First-principles data

| Compound | Case | Method | Remark | Result |
|---|---|---|---|---|
| threefold-coordinated Si with back bonds to one Ge, one O and one Si near the interface of HfO2/SiO2 on Si-strained Si0.5Ge0.5(001) | 0.4 Å into the Si0.5Ge0.5 from interface 4, the lower (001) face of Si0.5Ge0.5 against SiO2, total charge 0, reaction: among the atoms of Si• + HF, a step that breaks Hf-F and forms Si-F | HSE06 | one path at one site in one model; the reactants have a lower arrangement; not checked against measurements | energy of the initial state with respect to the neutral dangling bond plus free HF -1.80 eV |
| a Ge dangling bond (backed by two Si and one Ge) near the interface of SiO2 on relaxed Si0.75Ge0.25(001) | 1.4 Å into the Si0.75Ge0.25 from interface 1, total charge 0, reaction: Ge• + HF → Ge-F + H | RPBE | one path at one site in one model; the released atom ends up bonded, not free; not checked against measurements | energy of the initial state with respect to the neutral dangling bond plus free HF 0.47 eV; E_TS relative to neutral DB + HF(g) 1.89 eV; formation energy of the final state from the neutral dangling bond and gas-phase HF 1.07 eV |